Computed values

TlAg₃O₃ (thallium silver oxide) [P2/c] by PET-MAD, harmonic, on a structure that the potential relaxed and DFT didn't -> lowest optical phonon at Γ (negative if imaginary) by a learned potential 27 cm⁻¹, highest phonon at Γ without the LO shift by a learned potential 520 cm⁻¹, lowest phonon among the waves that double the cell (negative if imaginary) by a learned potential 17 cm⁻¹, most imaginary phonon (negative, or 0 if there is none) by a learned potential 0 cm⁻¹, top of the phonon spectrum by a learned potential 528 cm⁻¹, mean phonon frequency by a learned potential 212 cm⁻¹
RbTi₃O₅N [C2/m] by a learned potential, harmonic, on a structure that the potential relaxed and DFT didn't -> lowest optical phonon at Γ (negative if imaginary) by a learned potential 45 cm⁻¹, highest phonon at Γ without the LO shift by a learned potential 755 cm⁻¹, lowest phonon among the waves that double the cell (negative if imaginary) by a learned potential 11 cm⁻¹, most imaginary phonon (negative, or 0 if there is none) by a learned potential 0 cm⁻¹, top of the phonon spectrum by a learned potential 887 cm⁻¹, mean phonon frequency by a learned potential 377 cm⁻¹
RhO(OH) [Pmn21] by PET-MAD, harmonic (on a structure that the potential relaxed and DFT didn't) -> lowest optical phonon at Γ (negative if imaginary) by a learned potential 119 cm⁻¹, highest phonon at Γ without the LO shift by a learned potential 1509 cm⁻¹, lowest phonon among the waves that double the cell (negative if imaginary) by a learned potential 56 cm⁻¹, most imaginary phonon (negative, or 0 if there is none) by a learned potential 0 cm⁻¹, top of the phonon spectrum by a learned potential 1556 cm⁻¹, mean phonon frequency by a learned potential 650 cm⁻¹
Fe₂ReO₆ (iron rhenium oxide) [P4₂/mnm] by PET-OMat, harmonic (on a structure that the potential relaxed and DFT didn't) -> lowest optical phonon at Γ (negative if imaginary) by a learned potential 76 cm⁻¹, highest phonon at Γ without the LO shift by a learned potential 706 cm⁻¹, lowest phonon among the waves that double the cell (negative if imaginary) by a learned potential 58 cm⁻¹, most imaginary phonon (negative, or 0 if there is none) by a learned potential 0 cm⁻¹, top of the phonon spectrum by a learned potential 706 cm⁻¹, mean phonon frequency by a learned potential 334 cm⁻¹
Hg2ReO4(OH) [P-1] by PET-MAD, harmonic (on a structure that the potential relaxed and DFT didn't) -> lowest optical phonon at Γ (negative if imaginary) by a learned potential 32 cm⁻¹, highest phonon at Γ without the LO shift by a learned potential 3512 cm⁻¹, lowest phonon among the waves that double the cell (negative if imaginary) by a learned potential -12 cm⁻¹, most imaginary phonon (negative, or 0 if there is none) by a learned potential -12 cm⁻¹, top of the phonon spectrum by a learned potential 3525 cm⁻¹
ordered Na₀.₈Li₀.₂F [R3̄m], element: Li by PET-MAD, harmonic (on a structure that the potential relaxed and DFT didn't) -> lowest optical phonon at Γ (negative if imaginary) by a learned potential 87 cm⁻¹, highest phonon at Γ without the LO shift by a learned potential 519 cm⁻¹, lowest phonon among the waves that double the cell (negative if imaginary) by a learned potential 44 cm⁻¹, most imaginary phonon (negative, or 0 if there is none) by a learned potential 0 cm⁻¹, top of the phonon spectrum by a learned potential 525 cm⁻¹, mean phonon frequency by a learned potential 244 cm⁻¹
LuIr₂B₂ (lutetium iridium boride) [Fddd] by a learned potential, harmonic, on a structure that the potential relaxed and DFT didn't -> lowest optical phonon at Γ (negative if imaginary) by a learned potential 72 cm⁻¹, highest phonon at Γ without the LO shift by a learned potential 819 cm⁻¹, lowest phonon among the waves that double the cell (negative if imaginary) by a learned potential 39 cm⁻¹, most imaginary phonon (negative, or 0 if there is none) by a learned potential 0 cm⁻¹, top of the phonon spectrum by a learned potential 819 cm⁻¹, mean phonon frequency by a learned potential 283 cm⁻¹
HS2O3Cl3 [P1] by PET-MAD, harmonic (on a structure that the potential relaxed and DFT didn't) -> lowest optical phonon at Γ (negative if imaginary) by a learned potential 39 cm⁻¹, highest phonon at Γ without the LO shift by a learned potential 2525 cm⁻¹, lowest phonon among the waves that double the cell (negative if imaginary) by a learned potential -19 cm⁻¹, most imaginary phonon (negative, or 0 if there is none) by a learned potential -19 cm⁻¹, top of the phonon spectrum by a learned potential 2526 cm⁻¹